Pb1 S1 Se1 Sn1 (space group R3m), [11̄00] axis strained uniaxially by -0.8%
functional: HSE
calculated band gap: 0.3 eV

As2 Bi1 Y3 (space group P3̄m1)
functional: HSE
calculated band gap: 0.0 eV

half-Heusler TiPdGe
functional: vdW-DF-C09
calculated band gap: 0.7 eV

C1 N1 Na1 O1 (space group R3m), at p = 2.5 GPa
functional: r2SCAN+rVV10
calculated band gap: 5.0 eV